Simulation summary

A sheet of Bi$_2$Sb$_2$Te$_5$Se was studied in PET-OMat-S (machine-learned potential), where its alloy formation energy referenced to the corresponding BiSbTe$_3$ and BiSbSe$_3$ sheets equals 5.441 meV atom⁻¹.